1. ferroelectric orthorhombic hafnium oxide, Mg-La pair (Mg_Hf–La_Hf): HSE (remark: shallow levels aren't counted) lowest stable charge -3 e
2. monoclinic zirconia (P21/c), F-C pair (F_O–C_O): HSE (remark: shallow levels aren't counted) lowest stable charge -1 e
3. α-quartz silica, K-Mg pair (K_i–Mg_Si): HSE (remark: shallow levels aren't counted) lowest stable charge -1 e
4. monoclinic ordered Hf0.5Zr0.5O2 (Pc), Y-Y pair (Y_Zr–Y_Zr), ordered alloy: HSE (remark: shallow levels aren't counted) lowest stable charge -2 e